DFT results

monoclinic La$_4$Y$_2$Ge$_3$Se$_3$ (#12) by r2SCAN → volume 28.5 Å³ per atom